{"compound": "monoclinic ZrO2", "system": "nearest-neighbor H_{i}–N_{O} pair, charge -1, spin 1/2, on the O site with 3 Zr at a mean 2.09 Å, about C1 symmetry, nucleus: Zr with 7 O at 2.03 to 2.28 Å, 3.35 Å from the atom with the most spin", "method": "PBEsol on HSE06 geometries", "remark": "hardly checked against measurements for such a metal; this charge is never the stable one; the orbital term is left out, and may be large; the isotropic part lacks core polarization", "axial ⁹¹Zr hyperfine coupling b (A∥ = a + 2b) [MHz]": -1.90}